DFT results

crystal; space group; case; method; remark; magnetic moment [μB per atom]; experiment
MoPt3; Pm-3m; -; r²SCAN+SOC; -; 0.51; -
rhombohedral BiYMn2O6; R3; -; r2SCAN; -; 0.80; -
cubic GaFe2Mn; Fm-3m; -; r2SCAN; not the ground state; 1.96; -
orthorhombic InCuNiCo; Pmmm; -; PBEsol; -; 0.23; -
corundum-type manganese sesquioxide; -; -; PBEsol; -; 0.80; -
L12 Ni3Pt; Pm-3m; +2% biaxial strain in the (110) plane, other dimensions held; SCAN; -; 0.75; unstrained Ni3Pt (Cu3Au type, Pm-3m): saturation moment per atom 0.415 μB (0 K, ordered state)
stannite-type InMn2CuSe4; I-42m; -1.5% biaxial strain in the (001) plane; r2SCAN; -; 0.00; -
tetragonal NdBaN; P4/nmm; -; MS-B86bl; -; 1.04; -
tetragonal NiVBaP2; I-4m2; -0.8% biaxial strain in the (110) plane; r2SCAN; -; 0.21; -
cubic SnCo4Ag; F-43m; -; HSE06; -; 1.35; -
WCo8; I4/mmm; -; GAM; -; 1.19; -
trigonal V2HfS4Se2; P-3m1; -; LDA; -; 0.13; -